With r²SCAN+rVV10, we obtain for Ce:Hf0.5Zr0.5O2 in the non-polar Pbcn phase, 6.25% Ce on cation sites (clamped to the polar phase's (001) plane at 0% biaxial strain, in its own lowest orientation, one quasi-random Hf15Zr15Ce2O64 cell) an effective coordination number of Ce of 5.9, a d_mean(Ce), bond length of 2.246 angstrom, an effective coordination number of Hf of 5.9, a d_mean(Hf), bond length of 2.094 angstrom, an effective coordination number of Zr of 5.8 and a d_mean(Zr), bond length of 2.106 angstrom.

With r²SCAN+rVV10, we obtain for tetragonal ZrO2:Ce (P42/nmc, Ce at 6.25% of cations) (clamped to the polar phase's (001) plane at -3% biaxial strain, in its own lowest orientation, one quasi-random Zr30Ce2O64 cell) an effective coordination number of Ce of 7.5, a d_mean(Ce), bond length of 2.274 angstrom, an effective coordination number of Zr of 6.6, a d_mean(Zr), bond length of 2.142 angstrom, an effective coordination number of O of 3.3 and a d_mean(O), bond length of 2.149 angstrom.